reaction 3 MoO2Br2(g) + 4 H2(g) → Mo(s) + 2 MoOBr3(g) + 4 H2O(g)
functional: RPBE//rev-vdW-DF2
remark: this method missed its lab check, putting depositions too far uphill
electronic reaction energy: 0.80 eV
reaction free energy with each gas at 1 bar (200 °C): 1.63 eV
reaction free energy with each gas at 1 bar (300 °C): 1.66 eV
reaction free energy with each gas at 1 bar (400 °C): 1.69 eV

RuCl4(g) + 2 SiH4(g) → Ru(s) + 2 SiCl2(g) + 4 H2(g)
functional: rev-vdW-DF2
remark: this method missed its lab check, putting depositions too far uphill
electronic reaction energy: -2.32 eV
reaction free energy with each gas at 1 bar (200 °C): -4.28 eV
reaction free energy with each gas at 1 bar (300 °C): -4.65 eV
reaction free energy with each gas at 1 bar (400 °C): -5.03 eV